First-principles data

Na4TlI5 (Immm), (100) surface, 9.1 Å film by HSE06 -> computed Eg (direct) 3.721 eV
LiRb2As (Cmcm), (010) slab, film thickness 8.2 Å by HSE06 -> computed Eg (direct) 0.252 eV